Computed values

the Σ79 (11 1 6)[11-2] symmetric tilt grain boundary in bcc Ta was studied in DFT (r2SCAN), where its nearest-neighbor Ta-Ta distance (shortest) equals 2.54 Å.